| formula | symmetry | case | theory | remark | result |
|---|---|---|---|---|---|
| GaB2As3 | #156 | Si substitutional on B (SiB) (site 1 of 2), 1 in 8 | SCAN | doubtful | total spin magnetic moment of the cell 0.444 μ_B; maximum atom-resolved spin moment 0.022 μ_B |
| Na2PdC2 | #164 | Ir substitutional on Pd (IrPd), 1 in 6 | rSCAN | doubtful | total spin magnetic moment of the cell 1 μ_B; maximum atom-resolved spin moment 0.609 μ_B |
| Al4GeO8 | #12 | Cd substitutional on Al (CdAl) (6-fold site), 1 in 8 | r²SCAN | - | total spin magnetic moment of the cell 0.999 μ_B; maximum atom-resolved spin moment 0.260 μ_B |
| orthorhombic FeSe2 | - | Co substitutional on Fe (CoFe), 1 in 8 | GGA-PBEsol | doubtful | total spin magnetic moment of the cell 0.905 μ_B; maximum atom-resolved spin moment 0.383 μ_B |
| SnGeS4 | - | Al substitutional on Ge (AlGe) in a sheet, 25% Al | PBE+D3(BJ) | doubtful | total spin magnetic moment of the cell 0.412 μ_B; maximum atom-resolved spin moment 0.034 μ_B |
| SnGeO4 | #119 | Bi substitutional on Sn (BiSn), 1 in 5 | DFT-LDA | doubtful: the moment doesn't fit the electron count, so bands are partly filled on this k-mesh | total spin magnetic moment of the cell 0.590 μ_B; maximum atom-resolved spin moment 0.175 μ_B |
| SnSiO4 | Cmmm | Bi substituting for Si, under +1.5% of biaxial strain in the (001) plane ({001} on the underlying tetragonal axes), 1 in 4 | GGA-PBEsol | doubtful | total spin magnetic moment of the cell 0.250 μ_B; maximum atom-resolved spin moment 0.053 μ_B |
| brucite-type H2CdO2 | - | Ag substitutional on Cd (AgCd), 25% Ag | DFT-LDA | - | total spin magnetic moment of the cell 1 μ_B; maximum atom-resolved spin moment 0.420 μ_B |
| MgZn2S3 | #160 | Ga substitutional on Zn (GaZn) (site 1 of 2), 1 in 8 | GGA-PBE | doubtful: the moment doesn't fit the electron count, so bands are partly filled on this k-mesh | total spin magnetic moment of the cell 0.629 μ_B; maximum atom-resolved spin moment 0.272 μ_B |
| MgZnSi2N4 | P21 | C substituting for N (site 4 of 4), 6.25% C | GGA-PBE | - | total spin magnetic moment of the cell 0.997 μ_B; maximum atom-resolved spin moment 0.317 μ_B |
| In2AlN3 | P3m1 | Hg substituting for Al, 1 in 4 | vdW-DF-C09 | doubtful: a missing or small moment may come from starting with too little spin, or none | total spin magnetic moment of the cell 0.000 μ_B; maximum atom-resolved spin moment 0.000 μ_B |
| ScInSi2O7 | #5 | N substitutional on O (NO) (site 3 of 4), 14.3% N | LAK | - | total spin magnetic moment of the cell 1 μ_B; maximum atom-resolved spin moment 0.572 μ_B |
| HfZrS2TeSe | #6 | Cl substitutional on S (ClS) (site 4 of 4), 1 in 8 | PBE+D3(BJ) | doubtful: the moment doesn't fit the electron count, so bands are partly filled on this k-mesh | total spin magnetic moment of the cell 0.615 μ_B; maximum atom-resolved spin moment 0.112 μ_B |
| CdCl2-type NiCl2 | - | Se substitutional on Cl (SeCl), under -4.5% of biaxial strain in the (0001) plane, 12.5% Se | GGA-PBE | - | total spin magnetic moment of the cell 7 μ_B; maximum atom-resolved spin moment 1.433 μ_B |
| InGaAl2O6 | R3 | N substituting for O (site 1 of 2), 8.33% N | PBE+D3(BJ) | - | total spin magnetic moment of the cell 1 μ_B; maximum atom-resolved spin moment 0.620 μ_B |
| W2S3Se | #160 | F substitutional on S (FS) (site 1 of 3), 1 in 12 | DFT-LDA | doubtful | total spin magnetic moment of the cell 0.001 μ_B; maximum atom-resolved spin moment 0.000 μ_B |
| CrF3 | R-3c | neutral Cr vacancy, 32-atom cell | r²SCAN | - | total spin magnetic moment of the cell 18 μ_B; maximum atom-resolved spin moment 2.202 μ_B |
| TiSi2C3 | #119 | neutral vacancy on the Ti sublattice (VTi), 54-atom cell | optB88-vdW | doubtful: the moment doesn't fit the electron count, so bands are partly filled on this k-mesh | total spin magnetic moment of the cell 0.957 μ_B; maximum atom-resolved spin moment 0.173 μ_B |
| CaCN2 | #12 | neutral vacancy on the Ca sublattice (VCa), under -0.5% of biaxial strain in the (0001) plane, 32-atom cell | GGA-PBEsol | doubtful: the moment doesn't fit the electron count, so bands are partly filled on this k-mesh | total spin magnetic moment of the cell 1.482 μ_B; maximum atom-resolved spin moment 0.097 μ_B |
| GaAl5N6 | #146 | neutral vacancy on the Al sublattice (VAl) (site 1 of 3), 48-atom cell | revPBE+D3(BJ) | - | total spin magnetic moment of the cell 3 μ_B; maximum atom-resolved spin moment 0.704 μ_B |
| calcite-type InBO3 | - | N substitutional on O (NO), 16.7% N | SCAN | - | total spin magnetic moment of the cell 1 μ_B; maximum atom-resolved spin moment 0.616 μ_B |
| LuScSi2O7 | #5 | neutral vacancy on the Si sublattice (VSi), 33-atom cell | AM05 | - | total spin magnetic moment of the cell 4 μ_B; maximum atom-resolved spin moment 0.822 μ_B |
| WMoS2Te2 | #156 | In substitutional on Mo (InMo) (next to 6 Te), 16.7% In | PBE+D3(BJ) | doubtful | total spin magnetic moment of the cell 0.354 μ_B; maximum atom-resolved spin moment 0.075 μ_B |
| Zr3TiO8 | #121 | Nb substitutional on Zr (NbZr) (4-fold site), 1 in 12 | vdW-DF-C09 | - | total spin magnetic moment of the cell 1 μ_B; maximum atom-resolved spin moment 0.600 μ_B |
| wurtzite AlP | P63mc | neutral Al vacancy, 36-atom cell | GGA-PBEsol | doubtful: the moment doesn't fit the electron count, so bands are partly filled on this k-mesh | total spin magnetic moment of the cell 1.5 μ_B; maximum atom-resolved spin moment 0.270 μ_B |
| gamma-Si3N4 | #227 | C substitutional on N (CN), 3.12% C | GGA-PBEsol | - | total spin magnetic moment of the cell 0.999 μ_B; maximum atom-resolved spin moment 0.248 μ_B |
| Hf2ZrTiO8 | P-42m | N substituting for O (4-fold site), 1 in 16 | GGA-PBEsol | - | total spin magnetic moment of the cell 1 μ_B; maximum atom-resolved spin moment 0.180 μ_B |
| WSe2 | - | Nb substitutional on W (NbW) in a sheet, 25% Nb | r²SCAN | doubtful: the moment doesn't fit the electron count, so bands are partly filled on this k-mesh | total spin magnetic moment of the cell 0.625 μ_B; maximum atom-resolved spin moment 0.102 μ_B |
| half-Heusler TiCoSb | F-43m | neutral Ti-on-Sb antisite, 24-atom cell | GGA-PBEsol | doubtful | total spin magnetic moment of the cell 0.997 μ_B |
| Ca3P2O8 | R-3m | Si substituting for P, 25% Si | GGA-PBEsol | - | total spin magnetic moment of the cell 1 μ_B; maximum atom-resolved spin moment 0.213 μ_B |
| NaFeO2 | C2/m | neutral Fe vacancy, 32-atom cell | GGA-PBEsol | doubtful: the moment doesn't fit the electron count, so bands are partly filled on this k-mesh | total spin magnetic moment of the cell 9.111 μ_B; maximum atom-resolved spin moment 3.309 μ_B |
| cubic perovskite KTaO3 | - | neutral interstitial Ta (Ta(i)), 40-atom cell | revPBE | doubtful: the moment doesn't fit the electron count, so bands are partly filled on this k-mesh | total spin magnetic moment of the cell 1.964 μ_B; maximum atom-resolved spin moment 1.119 μ_B |